Calculated properties

Q: What does LAK on r2SCAN geometries give for an O atom (of a hydroxyl; neighbours Zn at 2.05 Å (which has 4 O), In at 2.22 Å (5 O), In at 2.25 Å (6 O); H at 0.966 Å; 0.97 Å from the defect) at interstitial H (charge +1; as a hydroxyl; nearest metals Zn at 2.5 Å, In at 2.8 Å, In at 2.8 Å, Ga at 3.0 Å and In at 3.1 Å) in amorphous InGaZnO4 cooled from the melt at 270 K/ps (remark: such values missed their lab check; a learned potential made the glass)?
A: The quadrupole coupling C_Q of ¹⁷O is -6.69 MHz and the field-gradient asymmetry η is 0.21.